{"formula": "bare TiN(100) versus hydroxylated monoclinic ZrO2(-111), with 4.5 bridging OH per nm²", "case": "initial uptake of tetrakis(dimethylamido)zirconium after the inhibitor (dimethylamino)trimethylsilane (100 Pa; a full layer wherever it stays), 10 Pa precursor partial pressure", "xc": "transition-state theory on optB88-vdW//r2SCAN+rVV10 (no better than guessing on published processes)", "remark": "r2SCAN+rVV10 missed its lab check on sticking probabilities; first steps on ideal surfaces, not a film's selectivity; this approach missed its lab check on selectivity", "log10(rate on TiN(100) / rate on ZrO2) at 150 °C": 45.3}